Calculated properties

## Eu3Mg4Y (P4/mmm)
SevenNet-l3i5 (machine-learned potential) results
shear modulus (Hill average): 9.51 GPa
Young's modulus (Hill average): 25.61 GPa
elastic constant C11: 32.60 GPa
elastic constant C12: 26.30 GPa
elastic constant C13: 25.15 GPa
elastic constant C33: 31.95 GPa

## In$_{2}$AsPO$_{6}$ (R3m, rhombohedral)
MACE-MPA-0+D3(BJ) (machine-learned potential) results
shear modulus (Hill average): 10.74 GPa
Young's modulus (Hill average): 30.83 GPa
elastic constant C11: 145.3 GPa
elastic constant C12: 103.8 GPa
elastic constant C13: 46.08 GPa
elastic constant C33: 85.94 GPa